Simulation summary

[r²SCANh] monoclinic Mg2TiNb8O16 (P2): total magnetic moment per atom = 0.0 μ_B/atom
[r2SCAN] monoclinic CaFe2O4 (P2/m): total magnetic moment per atom = 0.0 μ_B/atom
[PBE] Ta2Os (Cmcm): total magnetic moment per atom = 0.0 μ_B/atom
[r2SCAN] tetragonal Ca6Sn3S10 (I-4m2): total magnetic moment per atom = 0.0 μ_B/atom